{"formula": "GaAlS3", "sg": "Cc, no. 9", "xc": "PET-OMat-S (machine-learned potential)", "bulk modulus [GPa]": 28}
{"formula": "L10 NiPd", "case": "(1+1) SL", "xc": "MEAM (force field)", "bulk modulus [GPa]": 188}
{"formula": "HfCoNi", "sg": "Imma", "case": "1 + 1 superlattice", "xc": "PET-OMat-S (machine-learned potential)", "bulk modulus [GPa]": 173}
{"formula": "NbSiC2", "sg": "P6_3mc, no. 186", "xc": "PET-OMat-S (machine-learned potential)", "bulk modulus [GPa]": 186}
{"formula": "ZrTiSe2S2", "sg": "P-3m1, no. 164", "case": "(2+2) SL", "xc": "DFT-LDA", "bulk modulus [GPa]": 43}
{"formula": "Ti4Ag2LiCu", "sg": "P4mm", "case": "1 + 1 superlattice", "xc": "MACE-MPA-0 (machine-learned potential)", "bulk modulus [GPa]": 74}
{"formula": "In2PAs", "sg": "P-4m2, no. 115", "xc": "GGA-PBEsol", "bulk modulus [GPa]": 60}
{"formula": "MgCdZn2O4", "sg": "P-4m2", "case": "1 + 1 superlattice", "xc": "SevenNet-l3i5 (machine-learned potential)", "bulk modulus [GPa]": 118}
{"formula": "BaSrTaSnO6", "sg": "P4/mmm, no. 123", "case": "(2+2) SL", "xc": "MACE-MPA-0 (machine-learned potential)", "bulk modulus [GPa]": 96}
{"formula": "Ti4Ta2AlCrC4", "sg": "P-6m2, no. 187", "case": "(1+1) SL", "xc": "PET-OMat-S (machine-learned potential)", "bulk modulus [GPa]": 200}
{"formula": "Ge2SnSiO8", "sg": "P1, no. 1", "case": "(1+1) SL", "xc": "MACE-MPA-0+D3(BJ) (machine-learned potential)", "bulk modulus [GPa]": 17}
{"formula": "Mg2ZnCdTe4", "sg": "P-4m2", "case": "1 + 1 superlattice", "xc": "GGA-PBEsol", "bulk modulus [GPa]": 41}
{"formula": "TiCrN2", "sg": "P4/nmm, no. 129", "case": "(2+2) SL", "xc": "MACE-MPA-0 (machine-learned potential)", "remark": "not the ground state", "bulk modulus [GPa]": 199}
{"formula": "Cd4AsPCl2", "sg": "Pm", "case": "1 + 1 superlattice", "xc": "PET-MAD-S 1.6 (machine-learned potential)", "bulk modulus [GPa]": 33}
{"formula": "CoNiAg2Cu4", "sg": "P4/mmm, no. 123", "case": "(1+1) SL", "xc": "EAM (force field)", "remark": "not the ground state", "bulk modulus [GPa]": 118}
{"formula": "Mg2Zn2SSe2Te", "sg": "P-421m", "case": "2 + 2 superlattice", "xc": "MACE-MPA-0 (machine-learned potential)", "bulk modulus [GPa]": 49}
{"formula": "Hf3Zr3C2N2", "sg": "Pm, no. 6", "case": "(1+1) SL", "xc": "PET-OMat-S (machine-learned potential)", "bulk modulus [GPa]": 168}
{"formula": "TiSnSi2Ge4", "sg": "P222_1, no. 17", "case": "(2+2) SL", "xc": "PET-MAD-S 1.6 (machine-learned potential)", "bulk modulus [GPa]": 65}
{"formula": "CsRbSe", "sg": "P4/nmm, no. 129", "case": "(1+1) SL", "xc": "PET-OMat-S (machine-learned potential)", "bulk modulus [GPa]": 13}
{"formula": "Bi2ScAlO6", "sg": "R3, no. 146", "case": "(1+1) SL", "xc": "SevenNet-0 (machine-learned potential)", "bulk modulus [GPa]": 102}
{"formula": "PtNi2Cu", "sg": "P3m1, no. 156", "xc": "PET-OMat-S (machine-learned potential)", "bulk modulus [GPa]": 193}
{"formula": "MoWGe2Si2", "sg": "Aem2, no. 39", "case": "(2+2) SL", "xc": "MACE-MPA-0 (machine-learned potential)", "bulk modulus [GPa]": 201}
{"formula": "HgAlGaS4", "sg": "I-4, no. 82", "case": "(1+1) SL", "xc": "MACE-MPA-0 (machine-learned potential)", "bulk modulus [GPa]": 40}
{"formula": "anatase TiO2", "sg": "I4_1/amd, no. 141", "xc": "GGA-PBEsol", "bulk modulus [GPa]": 192, "experimental value": "bulk modulus 179 GPa (anatase)"}
{"formula": "Ga4SbPAs2", "sg": "Pm", "case": "1 + 1 superlattice", "xc": "GFN1-xTB (tight binding)", "bulk modulus [GPa]": 59}
{"formula": "HfTiN", "sg": "Pmn2_1, no. 31", "xc": "PET-MAD-S 1.6 (machine-learned potential)", "bulk modulus [GPa]": 184}
{"formula": "CuIr", "sg": "P4/nmm, no. 129", "case": "(2+2) SL", "xc": "GGA-PBE", "bulk modulus [GPa]": 212}
{"formula": "Cd2ZnHgS2Se2", "sg": "Pm, no. 6", "case": "(1+1) SL", "xc": "PET-OMat-S (machine-learned potential)", "bulk modulus [GPa]": 49}
{"formula": "AlGaAs2", "sg": "P3m1", "case": "1 + 1 superlattice", "xc": "MACE-MPA-0+D3(BJ) (machine-learned potential)", "bulk modulus [GPa]": 82}
{"formula": "AgNi2In", "sg": "P4/mmm, no. 123", "xc": "GGA-PBE", "bulk modulus [GPa]": 129}
{"formula": "Cd3ZnS2Te2", "sg": "Pm, no. 6", "xc": "PET-MAD-S 1.6 (machine-learned potential)", "bulk modulus [GPa]": 47}
{"formula": "SiGeTeS3", "sg": "P1, no. 1", "case": "(1+1) SL", "xc": "PET-MAD-S 1.6+D3(BJ) (machine-learned potential)", "bulk modulus [GPa]": 27}